Computed values

Formula, Symmetry, Case, Theory, Remark, Result
Zr5Mo, C2/m, -, DFT-r2SCAN, without LO-TO splitting, maximum zone-center phonon frequency (no LO-TO splitting) 196 cm^-1
L21 ZrPd2In, -, -, DFT-PBEsol, without LO-TO splitting, maximum zone-center phonon frequency (no LO-TO splitting) 168 cm^-1
CsRbCdSnCl6, R3, -, r²SCAN+rVV10, -, calculated energy band gap 2.29 eV
Si4Ge3Sn, Cm, -3% equibiaxial strain in (001), DFT-PBEsol, -, distance from germanium to the furthest atom in its first coordination sphere 2.585 Å; strain perpendicular to the (001) plane 1.848 %